[HSE06-D3(BJ)//r2SCAN+rVV10] HfF4(100), reaction Hf(NH3)* + NH3(g) → Hf(NH3)2* at a top Hf atom (originally bonded to 6 F), 1.52 nm² surface cell (remark: not checked against measurements): reaction energy of the ligand uptake step = -1.06 eV
[optB88-vdW//rev-vdW-DF2] reaction Ru(Cp)* + H* → Ru* + CpH* on Ru(10-11) (remark: the same calculation in rev-vdW-DF2 missed its lab check; the path may rise further; only an estimate, as no saddle converged): energy barrier measured from the isolated adsorbed reactants = 2.37 eV
[RPBE//r2SCAN+rVV10] fluorinated α-phase Al2O3(0001) with 10.2 F per square nanometre, reaction Al(hfac)2* + F* → Al vacancy + AlF(hfac)2(g) at a top Al atom (originally bonded to 3 F and 3 O), rebuilt surface, 1.37 nm² simulation cell (remark: not checked against measurements; a state may be metastable; the starting site has a lower form; the surface has many rebuilt forms, and lower ones may exist): etch product desorption energy = 1.16 eV
[r2SCAN+rVV10//rev-vdW-DF2] decomposition of surface-bound CH3C(O)O to surface-bound CH2C(O)O and hydrogen adatom on Rh(111) (remark: the same calculation in rev-vdW-DF2 missed its lab check; the slab's lower magnetic state isn't used): activation barrier relative to the adsorbed reactant = 0.94 eV
[rev-vdW-DF2//r2SCAN+rVV10] Ge(100)(2×1) with two F atoms per dimer (one on each Ge), etch step (*Ge)2(*GeF)GeF + F2(g) → (*Ge)2GeF2 + *GeF2 (F2 breaking the Ge-Ge dimer bond), 1.28 nm² surface cell (remark: not checked against measurements): reaction energy from separated reactants to product = -6.42 eV
[DD-RSH-CAM] Si2CN4 (silicon carbodiimide nitride) [Aea2, #41], C-site As (As_C) (remark: this charge state isn't settled): minimum As–N interatomic distance in charge state -3 = 1.69 Å, As displacement from the ideal lattice site, charge state -3 = 0.93 Å
[PBE0-D3(BJ)//ωB97X-D3(BJ)] dissociative ionization of gaseous B(CF3)Cl2 to BCl2⁺ + CF3 + 2e⁻ by electron impact (remark: not checked against measurements): thermodynamic threshold (T = 0 K) = 11.52 eV
[r2SCAN+rVV10] amorphous Ta2O5 with 4.7×10¹⁴ OH/cm², reaction MoCl5 → MoCl4* + Cl* at a full inhibitor layer of aniline (bound by aniline + OH* → C6H6N* + H2O; 3.9 per nm²), less one molecule per cell,, 1.27 nm² supercell (remark: an unconfirmed saddle; one patch of a glass that a learned potential made; the slab has a lower form): partial charge of the reacting Ta atom at the transition state from Bader analysis = 3.00 e, partial charge of the reacting O atom at the transition state from Bader analysis = -1.22 e, partial charge of the reacting Mo atom at the transition state from Bader analysis = 1.93 e, partial charge of the reacting Cl atom at the transition state from Bader analysis = -0.65 e